Simulation summary

Formula & Space group & System & Method & Result \\
\hline
RhPt₂Ni₂Al₅ & - & (110) slab, slab thickness of about 8 Å, surface indexed in the ordered cell & DFT (PBEsol) & lattice constant a 4.156 Å; b-axis lattice constant 15.13 Å; average distance from each atom to its closest neighbor 2.493 Å; geometric thickness (center to center of the outermost atoms) 6.479 Å \\
Ni₂AuInSb & P3m1 & - & r2SCAN meta-GGA & lattice constant a 4.246 Å; c 5.441 Å; calculated density 10.77 g/cm3; average distance from each atom to its closest neighbor 2.590 Å; closest atom–atom distance 2.483 Å \\
ordered Hg₀.₅Zn₀.₅S₀.₅Te₀.₅ & P2 & - & r2SCAN+D3(BJ) & lattice constant a 7.259 Å; b-axis lattice constant 4.209 Å; c 9.553 Å \\
KSrBr3 & Cmcm & Cl substituting for Br (next to 2 K and 2 Sr), 1 in 18 & HSE06 hybrid DFT & lattice constant a 4.465 Å; b-axis lattice constant 14.65 Å; c 11.03 Å; ⟨d⟩ from the doped site to its 4 NNs 3.053 Å; relative change in volume per atom -0.889 % \\
Sc₃NO₃ & P2₁/m & hydrogen dopant on an oxygen site (site 3 of 3), 1 in every 12 substituted & r2SCAN meta-GGA & lattice constant a 5.930 Å; b-axis lattice constant 3.163 Å; c 8.719 Å; ⟨d⟩ from the doped site to its 5 NNs 2.271 Å; relative change in volume per atom 0.163 % \\
SrSn₂Se₃ & P3̄m1 & chlorine dopant on a selenium site (next to 6 Sn), 1 in every 12 substituted & r2SCAN meta-GGA & lattice constant a 4.398 Å; c 10.41 Å; ⟨d⟩ from the doped site to its 6 NNs 3.106 Å; relative change in volume per atom 0.720 % \\
HfZrCu₃ & Cmcm & - & r2SCAN meta-GGA & lattice constant a 3.005 Å; b-axis lattice constant 25.15 Å; c 4.201 Å; calculated density 9.632 g/cm3; average distance from each atom to its closest neighbor 2.581 Å; closest atom–atom distance 2.421 Å \\
La₄AsTe₃ & Cmmm & chlorine dopant on a tellurium site (site 2 of 2), 1 in every 12 substituted & r2SCAN meta-GGA & lattice constant a 9.114 Å; b-axis lattice constant 12.79 Å; c 4.485 Å; ⟨d⟩ from the doped site to its 6 NNs 3.129 Å; relative change in volume per atom -1.528 % \\
AuIn₂Sn₂Sb & R3̄m & - & r2SCAN meta-GGA & lattice constant a 5.426 Å; c 18.16 Å; calculated density 8.456 g/cm3; average distance from each atom to its closest neighbor 2.889 Å; closest atom–atom distance 2.711 Å \\
Y₄SeS₂ & R3̄m & - & r2SCAN meta-GGA & lattice constant a 3.907 Å; c 38.45 Å \\
BeP₂ (beryllium diphosphide) & C2/c & bromine dopant on a phosphorus site (site 2 of 5), 1 in every 32 substituted & r2SCAN meta-GGA & lattice constant a 10.11 Å; b-axis lattice constant 10.11 Å; c 7.986 Å; ⟨d⟩ from the doped site to its 4 NNs 2.555 Å; relative change in volume per atom 1.716 % \\
Ba2TiRuO6 & Cmmm & K substituting for Ba, 1 in 6 & r2SCAN meta-GGA & lattice constant a 7.964 Å; b-axis lattice constant 7.970 Å; c 3.984 Å; ⟨d⟩ from the doped site to its 12 NNs 2.833 Å; relative change in volume per atom -1.105 % \\
AlBNP & P3m1 & zinc dopant on a boron site, 1 in every 9 substituted & r2SCAN meta-GGA & lattice constant a 3.181 Å; c 5.360 Å; average distance from the dopant site to its nearest neighbor 1.979 Å; relative change in volume per atom 2.555 % \\
KNa₂ScI₆ & R3 & - & r2SCAN meta-GGA & lattice constant a 7.964 Å; c 21.92 Å \\
half-Heusler TiIrAs & F-43m & Ge substituting for As, 1 in 16 & r2SCAN meta-GGA & lattice constant a 5.903 Å; ⟨d⟩ from the doped site to its 4 NNs 2.567 Å; relative change in volume per atom 0.088 % \\
In₂HfSe₃ & P2₁/m & lead dopant on an indium site (6-fold site), 1 in every 8 substituted & rVV10 & lattice constant a 8.165 Å; b-axis lattice constant 3.856 Å; c 10.93 Å; ⟨d⟩ from the doped site to its 6 NNs 3.259 Å; relative change in volume per atom -0.084 % \\
Lu2Ti2O7 & C2/m & - & r2SCAN meta-GGA & lattice constant a 6.603 Å; b-axis lattice constant 9.220 Å; c 5.218 Å \\
BaNi2Al9 & P6/mmm & Zn substituting for Al (2-fold site), 1 in 18 & r2SCAN meta-GGA & lattice constant a 7.896 Å; c 3.954 Å; ⟨d⟩ from the doped site to its 2 NNs 2.314 Å; relative change in volume per atom -0.268 % \\
Sr₂CuO₃ (distrontium cuprate) & Immm & sodium dopant on a strontium site, 1 in every 10 substituted & r2SCAN meta-GGA & lattice constant a 3.511 Å; b-axis lattice constant 3.893 Å; c 12.52 Å; ⟨d⟩ from the doped site to its 7 NNs 2.622 Å; relative change in volume per atom -1.412 % \\
Al₂NP & Pmc2₁ & carbon dopant on a phosphorus site, with 25% carbon & r2SCAN meta-GGA & lattice constant a 3.273 Å; b-axis lattice constant 6.033 Å; c 5.574 Å; ⟨d⟩ from the doped site to its 4 NNs 2.053 Å; relative change in volume per atom -6.720 % \\
MgIn2ZnSn2 & Ibam & - & r2SCAN meta-GGA & lattice constant a 6.176 Å; b-axis lattice constant 14.53 Å; c 6.578 Å; calculated density 6.263 g/cm3; average distance from each atom to its closest neighbor 2.922 Å; average bond length from Zn to its 12 closest atoms 3.128 Å \\
LaPd₆Cu₆ & C2/m & - & r2SCAN meta-GGA & lattice constant a 9.947 Å; b-axis lattice constant 8.832 Å; c 4.993 Å \\
Ti₂W₄CN₅ & P3m1 & boron dopant on a carbon site, 1 in every 4 substituted & r2SCAN meta-GGA & lattice constant a 2.885 Å; c 16.88 Å; ⟨d⟩ from the doped site to its 6 NNs 2.182 Å; relative change in volume per atom 0.431 % \\
BaMgTe2O7 & Ama2 & La substituting for Ba, 1 in 4 & r2SCAN meta-GGA & lattice constant a 5.620 Å; b-axis lattice constant 14.96 Å; c 7.285 Å; ⟨d⟩ from the doped site to its 10 NNs 2.755 Å; relative change in volume per atom -1.841 % \\